Simulation summary

r2SCAN ΔSCF on r2SCAN+rVV10 geometries gives a surface Ge atom (bonded to H and 3 Ge; 0.4 Å below the adsorbate-free surface's top heavy atom) beside reacted HBr (split into Br (on Ge) and H (on Ge)) on clean Ge(100)-p(2×2) surface with asymmetric dimers (at a coverage of 0.78/nm²) (remark: its lab check passed, but had no case like this; a 3p hole stands in for the 3d one; other products may be lower) a core-level Ge 3d5/2 binding energy (from the vacuum level of the adsorbate-free surface, calibrated to one measured line) of 34.00 eV, a core-level Ge 3d5/2 binding-energy shift (relative to the substrate's own line) of 0.20 eV, an initial-state part of the Ge 3d5/2 shift (relative to the substrate's own line) of 0.03 eV and a final-state (screening) part of the Ge 3d5/2 shift (relative to the substrate's own line) of 0.17 eV.
HSE06 ΔSCF on r2SCAN+rVV10 geometries gives a surface Ge atom (bonded to 2 H and 2 Si; 0.1 Å above the adsorbate-free surface's top heavy atom) beside reacted F2 (split into 2 × F (on Si)) on Si₀.₅Ge₀.₅(100)-(2×1) with the dangling bond of every dimer atom saturated by one H (at a coverage of 0.82/nm²) (remark: one random arrangement of the alloy; a 3p hole stands in for the 3d one; other products may be lower) a core-level Ge 3d5/2 binding energy (from the vacuum level of the adsorbate-free surface, calibrated to one measured line) of 34.05 eV and a core-level Ge 3d5/2 binding-energy shift (relative to the substrate's own line) of 0.36 eV.